Compound  Symmetry  System  Method  Remark  Result
Sn5MgO6 (tin magnesium oxide)  P4mm  -0.8% (001) biaxial strain  PBE+D3(BJ)  -  volume 17.2 Å³/atom
SnSi2 (tin silicide)  P3m1  -  rev-vdW-DF2  doubtful: the gap is so narrow that the bands may be crossed or inverted  calculated band gap 0.07 eV